At the transition-state theory on r2SCAN+rVV10 (no better than guessing on published processes) level, the initial uptake of tricarbonyl(trimethylenemethane)ruthenium after the inhibitor (dimethylamino)trimethylsilane (100 Pa; a layer with a one-molecule gap in each cell wherever it stays) on TiN(111) bearing a full monolayer of O on the next N sites, one third of them capped with H, vs. amorphous SiO2 at 4.1 OH/nm² (P_prec = 10 Pa) (remark: this method missed its lab check on sticking probabilities; first steps on ideal surfaces, not a film's selectivity; one patch of a glass that a learned potential made; the limits are for a further step that takes 1 s or no time; the reference surface relaxed to a lower form; the slab has a lower form; this approach missed its lab check on selectivity; uptake on SiO2 is rough; uptake on oxidised TiN is rough) shows a lower limit of log10 of the uptake rate on oxidised TiN over that on SiO2 (250 °C) of 2.5 and a upper limit of log10 of the uptake rate on oxidised TiN over that on SiO2 (250 °C) of 4.3.